1. CH2CH2OH adsorbed on W(110): rev-vdW-DF2 intra-adsorbate O–H bond length 0.98 Å